Simulation summary

Formula & System & Functional & Remark & Result \\
\hline
fluorinated wurtzite ZnO(10-10), with 11.9 F per nm² & surface O atom (bonded to 4 Zn; 2.6 Å below the surface's top heavy atom; one of 4 alike) & r2SCAN+rVV10 & the surface is metastable, as it has a lower form & O-Zn bond length (min) 1.93 Å; d_max(O–Zn) 2.09 Å \\
OH-terminated amorphous InGaZnO₄ (6.9 OH nm⁻²) & surface O atom (bonded to 2 Zn, and to Al of the adsorbate; 0.1 Å below the adsorbate-free surface's top heavy atom) beside the adsorbed product of the step O-AlMeCl* + H2O → O-AlCl(OH)* + CH4 (earlier: AlMe2Cl monomer binds at O-H and loses Me as CH4), adsorbed at an areal density of 0.86/nm² & r2SCAN+rVV10 & one small patch, and a learned potential made the glass; the surface is metastable, as it has a lower form; the product may have lower forms & O-Zn bond length (min) 1.90 Å; d_max(O–Zn) 1.97 Å; O(surface)-Al(adsorbate) bond distance 1.72 Å \\